DFT results

pristine rhodium (111) substrate, surface Rh atom (bonded to 9 Rh, and to Cl of the adsorbate; level with the adsorbate-free surface's top heavy atom; one of 3 alike) beside the adsorbed product of the step HfCl4 → HfCl3* + Cl*, coverage 1.01 per nm²; r2SCAN on r2SCAN+rVV10 geometries (remark: the product may have lower forms); initial-state Bader charge of Rh (no core hole) 0.07 e; QTAIM charge of Rh in the presence of the core hole, including the hole's charge -0.06 e; initial-state Rh 3d5/2 CLS range over like atoms (max − min) 0.05 eV